Calculated properties

Within RPBE, a bcc W bicrystal with interstitial P at its Σ3 (111)[1-10] symmetric tilt boundary (phosphorus at an areal density of one atom per 0.17 nm² of interface, tensile loading normal to the interface at 0 K, no transverse strain allowed, 30-site bicrystal with a minimum width of 4.5 Å and interfaces 14 Å apart) (remark: not checked against measurements; a rearranged structure's, as its atoms slid first; usually a few % past an instability) is found to have an ideal tensile strength (the highest normal stress) of 23.3 GPa.